Simulation summary

Q: What does PET-OMat-S (machine-learned potential) give for the (010) surface of Mo2C (space group Pnnm) (7.8 Å film)?
A: The surface energy is 2.80 J/m².

Task: estimate the HSE06 result for the (100) YbFe₂Ge₂ surface (space group I4/mmm) (5.8 Å slab) (remark: doubtful: it includes the strain energy of another functional's geometry).
Answer: surface energy 1.19 J/m²

Task: estimate the r²SCAN+SOC result for the (112̄0) Ti₄C₃Bi surface (space group R3̄m) (7.9 Å slab).
Answer: surface energy 2.24 J/m²

Task: estimate the r²SCAN+rVV10 result for the (010) SnZnO₂ surface (space group Pm) (15.3 Å slab).
Answer: surface energy 0.89 J/m²

Q: What does GGA-PBEsol give for the (001) In₂HfO₅ surface (space group Cmcm) (10.7 Å slab)?
A: The surface energy is 1.09 J/m².

Task: estimate the SevenNet-l3i5 (machine-learned potential) result for the (11-20) surface of BaPtGa2 (space group R-3m) (4.3 Å film).
Answer: surface energy 0.52 J/m²

Q: What does GGA-PBEsol give for the (100) surface of In2BiO5 (space group C2/c) (10.3 Å film) (remark: doubtful: the cells may differ in a second way, such as a distortion that only some of them made, so their differences needn't come from the stated change)?
A: The surface energy is 1.07 J/m².

Q: What does r²SCAN give for the (101̄0) Sc₂CoAl₃ surface (space group P6₃/mmc) (4.5 Å slab)?
A: The surface energy is 1.54 J/m².

Task: estimate the r²SCAN result for the (100) Ca₂Rh₂Sb surface (space group C2/c) (4.8 Å slab).
Answer: surface energy 1.17 J/m²

Q: What does r²SCAN+D3(BJ)-ATM give for the (110) TaAu₅ surface (space group C2/m) (11.1 Å slab) (remark: doubtful: it includes the strain energy of another functional's geometry)?
A: The surface energy is 1.52 J/m².

Q: What does HSEsol give for the (101) Ta₄NiP surface (space group P4/mcc) (7.6 Å slab) (remark: doubtful: it includes the strain energy of another functional's geometry)?
A: The surface energy is 2.93 J/m².

Q: What does vdW-DF-C09 give for the (112̄0) HfAuN surface (space group R3̄m) (10.5 Å slab) (remark: doubtful: it includes the strain energy of another functional's geometry)?
A: The surface energy is 1.87 J/m².